First-principles data

* O on an interstitial site of the asymmetric 53° grain boundary (12,-10,-2,3)/(-4,-6,10,13) of hcp Ru, site 65 of 161, sorted from most to least stable with an ML potential, 0.77 solute atoms nm⁻²: r²SCAN minimum O–Ru separation 1.95 Å, Bader charge on the oxygen solute -0.99 e, atomic volume of the O solute (Voronoi) 10.8 Å^3